Calculated properties

Q: What does r²SCAN+rVV10 give for the reaction O-H* + HfCl4 → O-HfCl3* + HCl at a full inhibitor layer of tris(dimethylamino)(methyl)silane (bound by SiMe(NMe2)3 + H* → SiC5H15N2* + C2H7N; 1.4 per nm²), less one molecule per cell, on a-SiO2 slab with 4.1 surface OH per nm² (simulation cell cross-section 1.45 nm²) (remark: one patch of a glass that a learned potential made; the slab has a lower form)?
A: The TS bond length of the reacting H–Cl pair is 1.44 Å, the TS bond length of the reacting Hf–O pair is 2.09 Å, the TS bond length of the reacting O–H pair is 1.39 Å and the TS bond length of the reacting Hf–Cl pair is 2.79 Å.

Task: estimate the r²SCAN+rVV10 result for the reaction O-H* + MoO2Cl2 → O-MoO2Cl* + HCl at a full inhibitor layer of trimethoxy(propyl)silane (bound by Si(nPr)(OMe)3 + H* → SiC5H13O2* + CH4O; 1.6 per nm²) on amorphous Ta2O5 with 4.7 OH per nm² (1.27 nm² cell) (remark: one patch of a glass that a learned potential made; the slab has a lower form).
Answer: TS bond length of the reacting H–Cl pair 1.64 Å, TS bond length of the reacting Mo–O pair 1.97 Å, TS bond length of the reacting O–H pair 1.12 Å and TS bond length of the reacting Mo–Cl pair 3.16 Å

Task: estimate the r²SCAN+rVV10 result for the reaction O-H* + MoCl5 → O-MoCl4* + HCl at a full inhibitor layer of pyrrole (bound by pyrrole + OH* → C4H4N* + H2O; 2.7 per nm²), less one molecule per cell, on a-Al2O3 slab with 7.2 surface OH per nm² (simulation cell cross-section 1.11 nm²) (remark: an unconfirmed saddle; one patch of a glass that a learned potential made; the slab has a lower form).
Answer: TS bond length of the reacting H–Cl pair 1.41 Å, TS bond length of the reacting Mo–O pair 1.94 Å, TS bond length of the reacting O–H pair 1.42 Å and TS bond length of the reacting Mo–Cl pair 2.80 Å